Q: What does r2SCAN+D3(BJ) give for SnSSe (110) (#216) (t_film = 9.4 Å)?
A: The electron affinity χ is 4.98 eV.

Task: estimate the DFT-LDA result for the (10-11) surface of LiSnAs (R-3m) (10.8 Å film).
Answer: electron affinity χ 3.35 eV